Simulation summary

compound, symmetry, system, method, remark, result
Sc3Pd7, C2/m, "(100) surface, 14.1 Å film", HSE12s, -, density of states within about 0.2 eV of the Fermi level 0.325 states/eV per atom
Pd₇Ag₂, -, "thin film exposing the (101̄1) face, approximately 11 Å thick, {311} in cubic notation, with gold replacing the outermost silver", MS-B86bl, -, density of states within about 0.2 eV of the Fermi level 1.464 states/eV per atom
Fr₂WOCl₅(100) slab, "I4mm, tetragonal", 3.6 Å slab, r²SCAN, -, surface energy 0.14 J/m²
TiV₂C₂, "Immm, orthorhombic", -, r²SCAN, -, volume 11.1 Å³ per atom
InSbSe₄, "P2/m, monoclinic", "bromine dopant on a selenium site (next to 2 In, 1 Sb and 1 Se), substitution level 1/16", HSE06+D3(BJ), doubtful: it relaxed to a cell whose proportions differ from the given one's by over 8%, density of states within about 0.4 eV of the Fermi level 0.165 states/eV per atom
Sn₂SiGe₃, "I4̄m2, tetragonal", -, GGA-PBEsol, -, density of states within about 0.4 eV of the Fermi level 0.073 states/eV per atom
ZnO2, Pa-3, "(110) surface, 5.2 Å film", GGA-PBEsol, -, theoretical smallest direct gap 1.278 eV
Cu2HgGeSe2Te2, Fmm2, "neutral Ge vacancy, 32-atom cell, from the pure elements", MACE-MPA-0 (machine-learned potential), -, defect formation energy 1.46 eV
ZrNbNO₃, "P2₁, monoclinic", -, HSE, -, energy of formation -2.66 eV per atom
Sr2IrGaO6, C2/m, "neutral Sr vacancy, 30-atom cell, from the pure elements", MACE-MPA-0 (machine-learned potential), -, defect formation energy 6.60 eV
MgNi₂P₂(100) slab, "I4/mmm, tetragonal", 5.7 Å slab, r²SCAN, -, surface energy 1.16 J/m²
Y6GaTe5, C2/m, "(010) surface, 19.2 Å film", HSE, -, theoretical band gap 0.00 eV
LaRuGe₃, "I4mm, tetragonal", "silicon dopant on a germanium site (5-fold site), substitution level 1/15", rev-vdW-DF2, doubtful: it includes the strain energy of another functional's geometry, substitution energy -0.02 eV
MgAg2SnTe4, I-4, "Si substituting for Sn, 1 in 5", HISS, -, theoretical widest gap near the Fermi level 1.654 eV; theoretical gap between filled and empty levels 1.654 eV
La₂MoO₆, "I4₁/acd, tetragonal", "germanium dopant on a molybdenum site, substitution level 1/4", r2SCAN+rVV10, -, net spin moment of the cell 2 μB; largest spin moment on one atom 0.326 μB
MgZn5STe5, Pm, -, HSE, -, volume 28.0 Å³ per atom